Calculated properties

Compound	Case	Method	Remark	Si self-interstitial migration energy along [1$\bar{1}$0] [eV]	Si self-interstitial migration energy along [11$\bar{6}$] [eV]
Si self-diffusion along the Σ19 (331)[1-10] symmetric tilt grain boundary in diamond-cubic Si	q = 0	DFT-HSE06	not checked against measurements	0.32	1.44